{"compound": "InTaS₂", "space_group": "No. 194", "method": "r²SCAN", "enthalpy of formation [eV/atom]": -1.02}